Simulation summary

crystal & symmetry & theory & density of states at the Fermi level [per eV per atom] \\
\hline
Nd$_{2}$Co$_{3}$Al$_{9}$ & Cmcm & r²SCAN & 0.45 \\
LuCoGe & Pnma & r²SCAN & 0.36 \\
TmRhSn & P-62m & r²SCAN & 0.53 \\
LaNiPdSn2 & P4/nmm & r²SCAN & 0.60 \\
Ba$_{5}$Ga$_{2}$As & I4/mcm & r²SCAN & 0.45 \\
VCoCuAl & F$\bar{4}$3m & r²SCAN & 0.18 \\
Ca$_{3}$MgGa & Pm$\bar{3}$m & r²SCAN & 0.64 \\
Co$_{2}$ErSi$_{2}$ & I4/mmm & r²SCAN & 0.41 \\
Sc$_{2}$Hf$_{4}$Ga$_{3}$N$_{3}$ & C2/c & r²SCAN & 0.25 \\
Ti$_{6}$Al$_{7}$ & R$\bar{3}$m & r²SCAN & 0.52 \\
La2B3Br & P-6m2 & r²SCAN & 0.45 \\
ordered LaGe$_{0.5}$Si$_{0.5}$ & Pmc2$_{1}$ & r²SCAN & 0.72 \\
CaPdGaGe$_{2}$ & I4mm & r²SCAN & 0.27 \\
Y$_{2}$Ni$_{4}$ZnAs$_{3}$ & P$\bar{4}$m2 & r²SCAN & 0.44 \\
BaLaAl2Ge2 & P-3m1 & r²SCAN & 0.40 \\
Hf6Pd7Ga16 & Fm-3m & r²SCAN & 0.16 \\
Ca$_{5}$La & P$\bar{6}$2m & r²SCAN & 0.80 \\
Ag2AuGa & P4/mmm & r²SCAN & 0.30 \\
Y$_{4}$AuGa$_{3}$ & Pmm2 & r²SCAN & 0.58 \\
MgPd6Sb2 & C2/m & r²SCAN & 0.39 \\
Ba$_{3}$Au$_{2}$Zn$_{2}$Sb$_{4}$ & P$\bar{3}$m1 & r²SCAN+rVV10 & 0.038 \\
Ba3Pd7Cu2 & R-3m & r²SCAN & 0.18 \\
Ca$_{4}$Rh$_{2}$Zn$_{3}$ & C2/m & r²SCAN & 0.50 \\
Sc4Ni13C4 & Cmmm & r²SCAN & 0.48 \\